When a (001)-oriented film of Pt2Cu (approximately 11 Å thick, with Ni on the outermost Pt sites) is calculated with PBEsol, the mean distance to the nearest neighbour is 2.489 Å, the height between the outermost atoms is 8.520 Å and the distance from a replaced site to the nearest atom of the rest of the film is 2.419 Å.

When Sr5MgIn4 [P4/mmm, No. 123] is calculated with PBEsol, the volume is 32.6 Å³/atom.

We ran MACE-MPA-0 (machine-learned potential) on the (010) facet of Ti3In2Se6 [C2/m, No. 12] (5.3 Å thick layer) and found that its surface energy is 0.50 J/m2.

When LaOs4As12 [Im-3, No. 204] is calculated with optB88-vdW, the density of states within about 0.4 eV of the Fermi level is 0.581 states/eV per atom.

When the point defect O_N in RaHN [I4mm, No. 107] (1 in every 8 substituted) is calculated with HSE06, the substitution energy is -2.03 eV.

We ran HSE06 on the point defect Ag_Ru^0 (next to 2 Co, 4 Nb and 6 Ru) in Nb3Ru5Co2Ag2 [Pm, No. 6] (24 atoms per supercell) and found that its density of states within about 0.4 eV of the Fermi level is 0.401 states/eV per atom, its spin polarisation near the Fermi level is -18.69 %, its net spin moment of the cell is 7.597 μB and its largest spin moment on one atom is 1.958 μB.

When a neutral Se vacancy (next to 5 Pb and 1 Sn) in Pb3SnSe4 [I4/mmm] (32-atom cell) is calculated with PBE0+SOC, the computed gap between filled and empty levels is 0.000 eV.

When the (11-20) facet of Ti4C2AsP [P-6m2, No. 187] (7.8 Å thick layer) is calculated with r2SCAN+SOC, the computed band gap is 0.00 eV.

When the (100) facet of Sc5GeSe5 [C2/m, No. 12] (11.4 Å thick layer) is calculated with HSE03, the work function is 3.66 eV.

We ran r2SCAN on a neutral Au-on-Mg antisite in SrMg2YAu4 [R-3m] (32-atom cell, from the pure elements) and found that its defect formation energy is 0.18 eV.

When the point defect Cl_i^0 in Na2ScTlCl6 [R3, No. 146] (40-atom cell, chemical potentials of the pure elements) is calculated with WC (remark: doubtful: it includes the strain energy of another functional's geometry), the defect formation energy is 0.51 eV.

We ran rev-vdW-DF2 on a (001)-oriented film of Ti5O2 (thickness t ≈ 8 Å) and found that its computed band gap is 0.00 eV.

When Sn substituting for S in 1T-TiS2 [P-3m1] (1 in 18) is calculated with r2SCAN+rVV10, the lattice constant a is 3.394 Å, the lattice constant c is 5.776 Å, the mean distance from the doped site to its 3 nearest neighbours is 2.775 Å and the change in volume per atom is -0.323 %.

We ran PBEsol on a two-dimensional (2D) nanosheet of Cu2Sb2S5 and found that its work function is 5.79 eV.

We ran PBEsol on the point defect V_La^0 in LaSnSe [P4/nmm, No. 129] (24 atoms per supercell) and found that its density of states within about 0.4 eV of the Fermi level is 0.575 states/eV per atom.

We ran r2SCAN+SOC on the point defect V_In^0 (site 2 of 2) in CaIn6Sn [P4/mmm, No. 123] (32 atoms per supercell) and found that its density of states within about 0.4 eV of the Fermi level is 0.429 states/eV per atom.

We ran r2SCAN on NbRuNiAl [F-43m, No. 216] and found that its density of states within about 0.4 eV of the Fermi level is 0.906 states/eV per atom.

When Au2Ag3Zn6 [C2/m, No. 12] is calculated with PBEsol, the lowest optical phonon at the zone centre (negative if imaginary) is 27.87 cm⁻¹.

When the (010) surface of Pt5AgZn6 [Cmmm] (18.0 Å film) is calculated with HSE06, the work function is 4.64 eV.

We ran LDA on the point defect Sb_Mn (next to 8 Mn) in Mn3Si [Fm-3m, No. 225] (1 in every 24 substituted) and found that its density of states within about 0.4 eV of the Fermi level is 1.048 states/eV per atom, its spin polarisation near the Fermi level is 42.87 %, its net spin moment of the cell is 9.222 μB and its largest spin moment on one atom is 1.925 μB.

When the (110) facet of Ta4Ru [I4/m, No. 87] (5.1 Å thick layer) is calculated with r2SCAN, the surface energy is 3.40 J/m2.

We ran PET-MAD-S 1.6 (machine-learned potential) on ordered Hf0.75Zr0.25Re2 [P3m1, No. 156] and found that its transverse speed of sound in a polycrystal is 1.724 km/s and its elastic Debye temperature is 224.4 K.

When the point defect Au_Pt (4-fold site) in La2CoPt3Ge4 [C222, No. 21] (1 in every 9 substituted) is calculated with HISS, the density of states within about 0.4 eV of the Fermi level is 0.342 states/eV per atom, the spin polarisation near the Fermi level is -5.99 %, the net spin moment of the cell is 5.686 μB and the largest spin moment on one atom is 1.942 μB.

We ran HSEsol on Co2AuSe4 [I41/amd, No. 141] and found that its density of states within about 0.4 eV of the Fermi level is 0.292 states/eV per atom.

We ran PBEsol on Cs2AgRhF6 [Fm-3m, No. 225] and found that its lowest optical phonon at the zone centre (negative if imaginary) is 67.12 cm⁻¹.

We ran PBEsol on Ba3Au3Ag2 [Cmcm, No. 63] and found that its bulk modulus is 42 GPa.

We ran HSE06 on RbCdBiBrCl5 [P1, No. 1] and found that its density is 3.489 g/cm³, its mean distance to the nearest neighbour is 2.754 Å, its lattice constant a is 7.009 Å, its lattice constant b is 7.093 Å, its lattice constant c is 7.315 Å and its mean distance from Br to its 2 nearest neighbours is 2.823 Å.

When Hf2AgPdCu2 [I4/mmm, No. 139] is calculated with optB86b-vdW (remark: doubtful: it includes the strain energy of another functional's geometry), the energy of formation is -0.32 eV/atom.

When the point defect Pt_Ir in Ir2Ni8Zn [C2/m, No. 12] (1 in every 6 substituted) is calculated with HSE06, the substitution energy is -0.16 eV.

When a neutral W-on-Nb antisite in NbWGeSi3 [P4mm] (24-atom cell, from the pure elements) is calculated with PBEsol, the defect formation energy is 0.62 eV.

When RhIrAl4 [P4/mmm, No. 123] is calculated with r2SCAN, the lattice constant a is 4.248 Å and the lattice constant c is 5.584 Å.

When the point defect Na_Ag in Ag2InSnTe4 [I-42m, No. 121] (1 in every 8 substituted) is calculated with r2SCAN, the lattice constant a is 6.602 Å, the lattice constant c is 13.09 Å, the mean distance from the doped site to its 4 nearest neighbours is 2.988 Å and the change in volume per atom is 1.433 %.